Calculated properties

Formula; Space group; System; Functional; Remark; Result
bare TiN(100) compared with a-Si3N4 terminated by 4.3 NH2 and 4.3 NH groups per nm²; -; "initial uptake of bis(ethylcyclopentadienyl)ruthenium after the inhibitor chlorotrimethylsilane (100 Pa; a full layer wherever it stays), precursor at 10 Pa"; transition-state theory on rev-vdW-DF2//r2SCAN+rVV10 (no better than guessing on published processes); "this method missed its lab check on sticking probabilities; first steps on ideal surfaces, not a film's selectivity; one patch of a glass that a learned potential made; the limits are for a further step that takes 1 s or no time; the slab has a lower form; this approach missed its lab check on selectivity"; "lower-bound estimate of the decadic logarithm of the uptake-rate ratio of TiN(100) to Si3N4 at 150 °C 14.8; lower-bound estimate of the decadic logarithm of the uptake-rate ratio of TiN(100) to Si3N4 at 250 °C 12.1; lower-bound estimate of the decadic logarithm of the uptake-rate ratio of TiN(100) to Si3N4 at 350 °C 10.2; upper bound on log10(r_TiN(100)/r_Si3N4) at 150 °C 18.7; upper bound on log10(r_TiN(100)/r_Si3N4) at 250 °C 15.2; upper bound on log10(r_TiN(100)/r_Si3N4) at 350 °C 12.9"
DMAC (AlMe2Cl) on bare Cu2O(111); -; coverage 0.81 per nm², intact; rev-vdW-DF2//r2SCAN+rVV10; "not checked against measurements; counts from the monomer, though the vapour can be largely dimers; the surface is metastable, as it has a lower form; at best metastable, as a reacted form is lower in r2SCAN+rVV10"; energy of adsorption, negative when adsorption is favorable -2.51 eV
wurtzite-structure Al0.75Sc0.25N with 8.33% of its cation sites occupied by In; -; stress-free, one quasi-random Al32Sc12In4N48 cell; r²SCAN; -; "basal-plane static dielectric constant at fixed strain 9.39; static dielectric constant along c at fixed strain 12.12"
clean monoclinic HfO2(-111) surface; -; etch step CF4(g) → CF3 (on 1 O) + F (on 1 Hf) (CF4 breaking its C-F bond), 1.31 nm² cell; RPBE//r2SCAN+rVV10; not checked against measurements; "activation energy Ea, referenced to the adsorbed state 1.98 eV; transition-state energy vs. reactants at infinite separation 2.26 eV; activation energy of the reverse reaction 3.33 eV; effective barrier, defined as the largest rise from any state to a later state 2.26 eV"
Ruddlesden-Popper Ca3Ti2O7; -; stress-free, space group Cmc21, the ideal Ruddlesden-Popper cell's axes a ≤ b; PBEsol; "not checked against measurements; the cell is polar, so this may be a frozen ferroelectric's response"; P_ion (formal charges) 14.5 μC/cm²
the reaction CH3CH(CH3)OH* → CH3CH(CH2)OH* + H* on Ir(111) precovered with 11.6 F per nm²; -; 1.03 nm² cell; harmonic transition-state theory on RPBE//rev-vdW-DF2; "any barrier to entering the layer is left out; may be too fast, as any rise to the separated fragments isn't counted"; common logarithm of the reaction probability per surface collision from the gas phase at 300 °C, layer blocking not included -3.5
an adlayer of NH2 on Ni(111); -; 0.85 nm² cell; rev-vdW-DF2; not checked against measurements; "mean reaction energy per adsorbate for forming the adlayer from NH3(g) and H2(g), at 1.2 nm⁻² -0.42 eV; mean reaction energy per adsorbate for forming the adlayer from NH3(g) and H2(g), at 2.4 nm⁻² -0.40 eV; mean reaction energy per adsorbate for forming the adlayer from NH3(g) and H2(g), at 3.5 nm⁻² -0.37 eV; mean reaction energy per adsorbate for forming the adlayer from NH3(g) and H2(g), at 4.7 nm⁻² -0.33 eV; mean reaction energy per adsorbate for forming the adlayer from NH3(g) and H2(g), at 7.1 nm⁻² -0.27 eV; mean reaction energy per adsorbate for forming the adlayer from NH3(g) and H2(g), at 8.3 nm⁻² -0.26 eV"
a-In-Zn-O (cation ratio In:Zn = 1:1); -; O atom (neighbours Zn at 2.08 Å (which has 4 O), In at 2.11 Å (5 O), In at 2.23 Å (6 O), In at 2.25 Å (5 O)), defect-free, quenched sample 2; HSE06 ΔSCF on r2SCAN geometries; "not checked against measurements; a learned potential made the glass"; ΔEB(O 1s) with respect to the pristine-film O average 0.40 eV
isolated slab with 4 metal-atom layers built from bulk P42/nmc Hf0.5Zr0.5O2 in the (112) orientation; -; indexed on a 3.6 × 3.6 × 5.2 Å cell, Hf and Zr in alternate planes, bare; r2SCAN+rVV10; "not checked against measurements; the film left that phase as it relaxed, and what it became depends on the search; the k-mesh can miss a band edge"; "two-surface average ionization energy (IE) 5.70 eV; Eea averaged over the two sides 1.91 eV; calculated band gap (counting any surface states) 3.79 eV"
aqueous half-reaction [Cu(N2H4)(H2O)5]²⁺ + e⁻ ⇌ [Cu(N2H4)(H2O)3]⁺ + 2 H2O; -; ligand, in any protonation state: hydrazine; r2SCAN-D4/SMD//B3LYP-D4 with 12 explicit outer waters; the method's mean absolute error on like measurements is 0.30 V; standard electrode potential vs SHE 0.10 V
vacancy-compensated N-doped Hf0.5Zr0.5O2 (monoclinic, P21/c) with 3.12% N on anion sites and 1.56% vacancies on O sites; -; stress-free, one quasi-random Hf16Zr16O61N2 cell; r2SCAN+rVV10; not checked against measurements; "min(apc, bpc, cpc) 5.125 angstrom; intermediate pseudocubic lattice constant 5.198 angstrom; maximum pseudocubic lattice parameter 5.294 angstrom"
ZnF2 surface with (110) orientation; -; reaction Zn(C2H5)* + F* + Zn(C2H5)2(g) → Zn(C2H5)2* + ZnF(C2H5)(g) at a top Zn atom (originally bonded to 5 F), 1.65 nm² cell; rev-vdW-DF2//r2SCAN+rVV10; "not checked against measurements; a state may be metastable"; reaction energy of ligand uptake 1.29 eV
the gas-phase dissociation MoCl3(OEt)⁺ → MoCl2(OEt) + Cl⁺; -; -; ωB97M-V//ωB97X-D3(BJ); not checked against measurements; 0 K dissociation energy 8.22 eV
amorphous In-Ga-Zn-O (In:Ga:Zn = 1:2:1); -; "In atom (bonded to 6 O; to 5 O without the defect; 3.16 Å from the defect) at an O vacancy (charge +2; the missing O was bonded to 1 In and 2 Ga; nearest metals Ga at 2.0 Å, In at 2.4 Å, Ga at 2.6 Å, Zn at 2.6 Å and In at 3.2 Å)"; LAK on r2SCAN geometries; "such values missed their lab check, which had only other elements; a learned potential made the glass; includes a lasting rearrangement of the glass"; QCC C_Q for In-115 -267 MHz
V_N near the interfaces of Si3N4 on polar-terminated GaN; -; 1.4 Å into the GaN from interface 1, the Ga face, (0001), of GaN against Si3N4, at a site bonded to 4 Ga; TASK; "one site in one model; the same calculation in HSE06 missed its lab check"; "spacing of the (q/q−1) and (q+1/q) charge transition levels, U_eff = ε(q/q−1) − ε(q+1/q), at q = +2 -0.24 eV; spacing of the (q/q−1) and (q+1/q) charge transition levels, U_eff = ε(q/q−1) − ε(q+1/q), at q = +1 2.81 eV; spacing of the (q/q−1) and (q+1/q) charge transition levels, U_eff = ε(q/q−1) − ε(q+1/q), at q = 0 0.19 eV"
a-Si3N4 with 4.3 NH2/nm² and 4.3 NH/nm²; -; "reaction N-H* + HfCl4 → N-HfCl3* + HCl at a full inhibitor layer of acetic acid (bound by AcOH + NH2* → C2H3O2* + NH3; 4.3 per nm²), less one molecule per cell,, 1.16 nm² cell"; r2SCAN+rVV10; "not checked against measurements; its edge-sharing tetrahedra may be unusually reactive; one patch of a glass that a learned potential made; the slab has a lower form"; "ETS − E(separated reactants) -0.54 eV; activation energy Ea referenced to the adsorbed state 1.58 eV; shift of the transition-state energy by the inhibitor, inhibited less uninhibited surface, each at its best site 0.75 eV; E(adsorbed products) − E(separated reactants) -0.70 eV; reaction energy between isolated reactants and isolated products -0.60 eV"
C6H6(ads) on CO-precovered Rh(111) with a CO areal density of 7.9 × 10^14 cm⁻²; -; 1.01 nm² cell; rev-vdW-DF2; -; "minimum bond length from adsorbed-species carbon to surface rhodium 2.21 angstrom; longest carbon-carbon bond length in the adsorbate 1.45 angstrom"
dissociative ionization of gaseous BH2(CF3) into BH(CF3) + H⁺ + 2 e⁻ by electron impact; -; -; B2GP-PLYP-D3(BJ)//ωB97X-D3(BJ); not checked against measurements; thermodynamic threshold (T = 0 K) 18.07 eV
Cd migration along the Σ5 (310)[001] symmetric tilt grain boundary in fcc Cu; -; -; r²SCAN; "this method missed its lab check; may depend on the cell's width"; "diffusion activation energy along [001], including any defect formation 1.68 eV; minimum activation energy over directions, referenced to bulk diffusion -0.04 eV; lowest grain-boundary diffusion activation energy relative to bulk, including the segregation energy -1.06 eV"
the gas-phase dissociation GaH2(NHMe) → GaH(NHMe) + H; -; -; B2GP-PLYP-D3(BJ)//ωB97X-D3(BJ); not checked against measurements; BDE(0 K) 3.41 eV
dissociative electron ionisation of an isolated Pt(CO)2(PF3) molecule into Pt(CO)2⁺, neutral PF3 and 2 outgoing electrons; -; -; PBE0-D3(BJ)//ωB97X-D3(BJ); not checked against measurements; thermodynamic threshold (T = 0 K) 10.14 eV
(2×2)-O_hcp/Ru(0001) at θ_O = 0.25; -; "surface O atom (bonded to H and 2 Ru; donating an H bond to O; 0.5 Å above the adsorbate-free surface's top heavy atom) beside reacted MeSO3H (split into CH3O3S (on Ru) and H (on O)), coverage 0.99 per nm²"; RPBE ΔSCF on r2SCAN+rVV10 geometries; "its lab check passed, but had no case like this; other products may be lower"; O 1s core-level binding energy (CLBE, Fermi-level reference, aligned to one measured peak) 530.68 eV
bare W(110); -; "reaction TaCl5 → TaCl4* + Cl* at a full inhibitor layer of butanethiol (bound by BuSH → C4H9* + S* + ½ H2; 2.7 per nm²), 1.48 nm² cell"; rev-vdW-DF2//r2SCAN+rVV10; "not checked against measurements; the inhibitors move aside, over an unknown barrier; the top may be a constrained point on the way into the layer"; ETS − E(separated reactants) -0.35 eV
Al-doped polar orthorhombic ZrO2 (Pca2₁) with Al on 6.25% of cation sites and charge-compensating vacancies on 1.56% of O sites; -; stress-free, one quasi-random Zr30Al2O63 cell, uniform polarization reversal with the polar and spacer layers swapping roles; r2SCAN+rVV10; not checked against measurements; "transition-state energy for polarization switching, relative to the initial polar state 26.4 meV per formula unit; relative energy of the reversed state (initial state = 0, dopants not redistributed) 23.5 meV per formula unit; spontaneous polarization Ps (half the switched charge along c) 38.9 μC/cm²"
Mo(110) with 0.9 O per nm² on its terrace; -; etch step *Mo + *O → MoO(g) (the Mo is an adatom, and takes O from the terrace), 1.12 nm² cell; r2SCAN+rVV10; -; "r(Mo-O) at the TS, bond formed 2.00 angstrom; Mo–O separation at the saddle point (shortest of 3 bonds broken in the reaction) 2.09 angstrom; Mo–O separation at the saddle point (longest of 3 bonds broken in the reaction) 4.07 angstrom; lower bound on the imaginary frequency of the first-order saddle point 95 1/cm"
aqueous conversion of [La(NH3)(OH)(H2O)7]²⁺ (capped square antiprismatic, singlet) to [La(NH3)(OH)(H2O)6]²⁺ (square antiprismatic, singlet); -; balanced by liquid water; ωB97M-V/SMD//B3LYP-D4 with 12 explicit outer waters and a learned potential's vibrations; "not checked against measurements; unsure by about 10 kJ/mol"; ΔG⦵ at 25 °C 2.0 kJ mol⁻¹
LiF; Fm-3m; -; r²SCAN; -; "Bader charge of Li (on the site beside 6 F) 0.91 e; Bader charge of F (on the site beside 6 Li) -0.91 e"
gas-phase reaction Nb(OtBu)5 + NH3 → Nb(NH2)(OtBu)4 + tBuOH; -; -; transition-state theory on ωB97M(2)//PBE0-D3(BJ); "not checked against measurements; the saddle lies below the separated products; the barrier from the reactants' complex may be much higher"; "log10(k_obs/s⁻¹) under pseudo-first-order conditions, 100 Pa co-reactant, 200 °C -1.0; log10(k_obs/s⁻¹) under pseudo-first-order conditions, 100 Pa co-reactant, 300 °C -0.6; log10(k_obs/s⁻¹) under pseudo-first-order conditions, 100 Pa co-reactant, 400 °C -0.3"
low-density amorphous InGaZnO4 (5.53 g/cm³); -; "O atom (bonded to 1 Ga and 2 Zn; 2.78 Å from the defect) at an O vacancy (charge 0; the missing O was bonded to 1 In and 2 Ga; nearest metals Ga at 1.5 Å, In at 1.7 Å, Ga at 2.5 Å, Zn at 3.3 Å and In at 3.4 Å)"; HSE06 on r2SCAN geometries; "such values missed their lab check; a learned potential made the glass"; ¹⁷O NMR quadrupolar coupling parameter C_Q 5.38 MHz
TiO2 (anatase, 8 f.u.) with Ti partially replaced by 1 Zn and 1 W; -; lowest arrangement found, stress-free; r2SCAN+rVV10; "this method missed its lab check; these methods wrongly put other TiO2 phases below rutile"; relative energy (rutile = 0) -1.1 meV per formula unit
amorphous In-Ga-Zn-O (In:Ga:Zn = 1:3:6); -; "O atom (neighbours Ga at 1.93 Å (which has 4 O), Zn at 2.00 Å (4 O), Zn at 2.00 Å (4 O), In at 2.51 Å (5 O); 2.87 Å from the defect) at an O vacancy (charge +2; the missing O was bonded to 1 In and 2 Zn; nearest metals In at 2.3 Å, Zn at 2.6 Å, Zn at 2.9 Å, Zn at 2.9 Å and Zn at 3.1 Å), 1 eV broadening, energy scale calibrated to ZnO's measured peak"; r2SCAN with half a core hole; "such values missed their lab check; a learned potential made the glass"; "E_onset (O K-edge, σ = 0.25 Mb) 531.64 eV; O K-edge XAS intensity-weighted average energy (IWAE, 528–548 eV) 538.35 eV; position of the only O K-edge absorption peak 536.9 eV"
cyclo[C(CH2CH3)(SiH2)CHCHCHCH]_ads → cyclo[C(CH2CH3)(SiH)CHCHCHCH]_ads + H_ads at the Ni/Si-terminated NiSi(111) surface; -; -; optB88-vdW//rev-vdW-DF2; "the same calculation in rev-vdW-DF2 missed its lab check; the surface itself rearranges; a lower path, on which other bonds change too, may exist; the barrier may be too low, as DFT didn't follow the whole path"; activation barrier relative to the adsorbed reactant 0.39 eV